First-principles data

gas-phase reaction GeCl3(Me-amd) → GeCl2(Me-amd) + Cl, Me-amd: N,N'-dimethylacetamidinato / PBE0-D3(BJ) / Ge-Cl bond length to the leaving ligand in the reactant: 2.199 angstrom / cumulative Wiberg-Mayer bond order of the leaving ligand to the remaining fragment: 0.75 / relaxed force constant of the dissociating bond: 186 N/m / net charge on the dissociating ligand in the undissociated reactant from Bader analysis: -0.59 e / D_e to unrelaxed fragments: 393 kJ/mol
the gas-phase reaction Ge(CF3)Cl3 → Ge(CF3)Cl2 + Cl / PBE0-D3(BJ) / Ge-Cl bond length to the leaving ligand in the reactant: 2.115 angstrom / cumulative Wiberg-Mayer bond order of the leaving ligand to the remaining fragment: 0.91 / relaxed force constant of the dissociating bond: 275 N/m / net charge on the dissociating ligand in the undissociated reactant from Bader analysis: -0.51 e / D_e to unrelaxed fragments: 384 kJ/mol
gas-phase reaction GeCpCl3 → GeCpCl2 + Cl / PBE0-D3(BJ) / Ge-Cl bond length to the leaving ligand in the reactant: 2.138 angstrom / cumulative Wiberg-Mayer bond order of the leaving ligand to the remaining fragment: 0.87 / relaxed force constant of the dissociating bond: 248 N/m / net charge on the dissociating ligand in the undissociated reactant from Bader analysis: -0.54 e / D_e to unrelaxed fragments: 389 kJ/mol